{"formula": "Sc2TeS", "sg": "No. 160", "case": "+2% biaxial strain in the (10-10) plane", "xc": "mTASK", "remark": "doubtful: the k-mesh, or the interpolation on it, may be too coarse", "density of states N(E) averaged over approximately EF ± 0.2 eV [states/eV per atom]": 0.197, "⟨vF⟩ [10⁵ m/s]": 2.843}